First-principles data

compound	system	method	remark	result
OH-terminated amorphous HfO2 (6.7 OH nm⁻²)	C atom (in CH4AlO; bonded to 3 H and Al) of the adsorbed product of the step O-AlMe2* + H2O → O-AlMe(OH)* + CH4 (earlier: AlMe3 monomer binds at O-H and loses Me as CH4), θ = 0.84 nm⁻²	PBEsol ΔSCF on r2SCAN+rVV10 geometries	not checked against measurements; one small patch, and a learned potential made the glass; the product may have lower forms	C 1s core-level shift with respect to C bound to 3 H and Al in gaseous TMA -1.32 eV
hydroxylated α-cristobalite SiO2(101) (single silanols, 4.9 OH/nm²)	C atom (in C6H17N2OZr; bonded to 2 H, N and C; one of 2 alike) of the adsorbed product of the step O-Zr(NEtMe)3* + H2O → O-Zr(NEtMe)2(OH)* + HNEtMe (earlier: Zr(NEtMe)4 binds at O-H and loses NEtMe as HNEtMe), θ = 0.61 nm⁻²	PBEsol ΔSCF on r2SCAN+rVV10 geometries	not checked against measurements; the product may have lower forms	ΔEB C 1s (ref. C bonded to 2 H, N and C in gaseous TEMAZ) -0.15 eV